{"compound": "ScCu8Sn3", "space_group": "P3m1", "system": "neutral Cu vacancy (site 3 of 4), 36-atom cell", "method": "PBEsol", "density of states N(E) averaged over approximately EF ± 0.4 eV [states/eV per atom]": 0.379}